Computed values

amorphous SiO2 surface with 4.1 OH groups per nm², band of the scissor of CH2 bonded to C and O (mixed with the antisymmetric deformation of CH3 bonded to C; one mode per cell) at the reacting site after the step O-H* + SiMe3(OEt) → O-SiMe2(OEt)* + CH4, lateral cell size 1.5 nm² / GGA-PBEsol (remark: such values missed their lab check in r2SCAN+rVV10; one small patch, and a learned potential made the glass; the product may have lower forms) / harmonic wavenumber: 1441 cm-1